Computed values

Rb3CrO(CO3)2 (Cmmm)
functional: r2SCAN+U
density: 3.77 g/cm³
energy above competing phases: 72 meV/atom

Mn3Cu4YO12 (Im-3)
functional: r2SCAN
formation energy: -1.55 eV per atom

TcSnBa2O6 (Fm-3m)
functional: r2SCAN
net magnetic moment: 0.00 μB per atom

Ti3KCl6 (P-31m)
functional: r2SCAN+rVV10
density: 2.69 g/cm³
energy above competing phases: 100 meV/atom
cohesive energy: 4.13 eV/atom

VZrPb2O6 (I4mm)
functional: r2SCAN+U
volume: 13.6 Å³ per atom

OsZr2Te2 (P-3m1)
functional: r2SCAN+rVV10
formation energy: -0.40 eV per atom

SrO4 (Immm)
functional: r2SCAN
net magnetic moment: 0.00 μB per atom

AgMnBr4 (Fdd2)
functional: r2SCAN+U
formation energy: -0.75 eV per atom